DFT results

1. a-Ga2O3, Ga atom (bonded to 4 O; 3.33 Å from the defect) at an O vacancy holding one H (charge -1; as H on metal; the missing O was bonded to 3 Ga; nearest metals Ga at 1.6 Å, Ga at 1.9 Å, Ga at 2.1 Å, Ga at 3.2 Å and Ga at 3.4 Å): LAK on r2SCAN geometries (remark: such values missed their lab check; a learned potential made the glass; metals trap two of the electrons) NQCC C_Q for Ga-71 33.4 MHz
2. gallium zinc oxide (amorphous, 1 Ga per 1 Zn), Ga atom (bonded to 4 O at 1.79 to 1.87 Å), melt-quench model no. 5, without defects: r2SCAN meta-GGA (remark: such values missed their lab check; a learned potential made the glass) NQCC C_Q for Ga-71 -19.7 MHz, quadrupolar asymmetry parameter ηQ 0.28